Task: estimate the HSE06@PBE result for Lu2AlNbO7 (space group Cm) (+1.6% biaxial strain in the (001) plane, other dimensions held).
Answer: computed electronic band gap 6.0 eV

Q: What does r2SCAN0 give for AuSb3O6 (space group P2/m, #10)?
A: The computed electronic band gap is 2.0 eV.

Task: estimate the TM result for NiPtO4 (space group P-3m1, #164) ([0001] axis strained by -3%, remaining dimensions unchanged).
Answer: computed electronic band gap 0.3 eV

Q: What does EV93 give for NbO2 (space group C2/m)?
A: The computed electronic band gap is 0.0 eV.
Measurements on NbO2 (I41/a) find a band gap of 0.88 eV.

Q: What does HSE12 give for GeH3BCl5NSi (space group P21/m, #11) (at 1 GPa)?
A: The computed electronic band gap is 6.6 eV.

Q: What does HSE06 hybrid DFT give for HfAl2F8 (space group C2/m, #12)?
A: The computed electronic band gap is 4.0 eV.

Task: estimate the HSE06 hybrid DFT result for VMoF6 (space group R-3, #148).
Answer: computed electronic band gap 2.5 eV

Q: What does HSE06 hybrid DFT give for ScAl2 (space group P6/mmm)?
A: The computed electronic band gap is 0.0 eV.
As measured, ScAl2 (C15 (Cu2Mg type), Fd-3m) has a band gap of 0 eV (a metal, no gap).